DFT results

| Compound | Symmetry | Theory | Plasma frequency [eV] | Rms Fermi velocity [×10⁵ m/s] | Resistivity times mean free path [×10⁻¹⁶ Ω m²] | Lowest plasma frequency [eV] | Highest plasma frequency [eV] | Resistivity times mean free path along best axis [×10⁻¹⁶ Ω m²] |
|---|---|---|---|---|---|---|---|---|
| tetragonal As3Cu4PSr2 | No. 115 | r2SCAN meta-GGA | 4.51 | 6.41 | 16.7 | 2.24 | 5.29 | 12.3 |